{"compound": "wurtzite magnesium telluride", "space_group": "P6_3mc", "method": "GGA-PBEsol", "elastic Debye temperature [K]": 178.7}